Calculated properties

According to HSE06 ΔSCF on r2SCAN+rVV10 geometries, a surface Cu atom (bonded to O, and to Zn of the adsorbate; 1.2 Å below the adsorbate-free surface's top heavy atom) beside reacted ZnEt2 (split into C2H5Zn (on Cu and O) and C2H5O (with O from the slab, with no bond to the surface)) on pristine Cu2O (111) facet (θ = 0.81 nm⁻²) (remark: its lab check passed, but had no case like this; another termination may be more stable; the surface is metastable, as it has a lower form; includes a rearrangement of the slab; its calibration, in a metal, may not carry over; other products may be lower; less sure for a transition metal in a compound) has a core-level Cu 2p3/2 binding energy (from the vacuum level of the adsorbate-free surface, calibrated to one measured line) of 938.04 eV.
At the r2SCAN ΔSCF on r2SCAN+rVV10 geometries level, a surface Cu atom (bonded to 8 Cu, and to Ge of the adsorbate; level with the adsorbate-free surface's top heavy atom) beside reacted GeH4 (split into GeH3 (on Cu) and H (on Cu)) on adsorbate-free Cu(100) (θ = 0.99 nm⁻²) (remark: its lab check passed, but had no case like this; other products may be lower) shows a core-level Cu 2p3/2 binding energy (from the Fermi level, calibrated to one measured line) of 932.72 eV, a core-level Cu 2p3/2 binding-energy shift (relative to the substrate's own line) of -0.09 eV, an initial-state part of the Cu 2p3/2 shift (relative to the substrate's own line) of -0.25 eV and a final-state (screening) part of the Cu 2p3/2 shift (relative to the substrate's own line) of 0.16 eV.